When TaMnCo4 (F-43m) is calculated with r2SCAN meta-GGA, the mean Bader charge (Ta) is 1.15 e, the mean Bader charge (Mn) is 0.50 e and the mean Bader charge (Co) is -0.41 e.